Calculated properties

With LDA, we obtain for Mn₃Pb (P6₃/mmc, hexagonal) a magnetic moment of 1.32 μB per atom. With PBEsol, we obtain for RbNaLi2Se2 (P4mm) a ΘD (elastic) of 225.5 K. Calculations on In3Ga2AsSb4 (R3m) with HSE06 yield a formation energy of -0.24 eV/atom. Calculations on Ba₃SrTa₂O₉ (P3̄m1, trigonal) (+2% (0001) biaxial strain) with r2SCAN yield a lowest optical phonon frequency at Γ (imaginary shown as negative) of -82.78 cm-1, a relative permittivity εr (electronic contribution, averaged over directions) of 4.114, a mean long-wavelength refractive index of 2.028 and a birefringence n∥ − n⊥ relative to the optic axis of -0.054.